Simulation summary

According to r2SCAN+rVV10, a surface Zr atom (bonded to 6 O, and to O of the adsorbate; 1.3 Å below the adsorbate-free surface's top heavy atom) beside the adsorbed product of the step O-Zr(NMe2)3* + H2O → O-Zr(NMe2)2(OH)* + HNMe2 (earlier: Zr(NMe2)4 binds at O-H and loses NMe2 as HNMe2) on hydroxylated monoclinic ZrO2(-111) surface (4.5 bridging OH/nm²) (coverage 0.75 × 10¹⁴ cm⁻²) (remark: the product may have lower forms) has a shortest bond length Zr-O of 2.06 Å, a longest bond length Zr-O of 2.24 Å and a bond length Zr-O (to the adsorbate) of 2.22 Å.